{"compound": "monoclinic ordered Ga0.75Al0.25As0.5P0.5", "space_group": "Cm", "method": "DFT-HSE06", "theoretical direct gap Eg,dir [eV]": 2.129}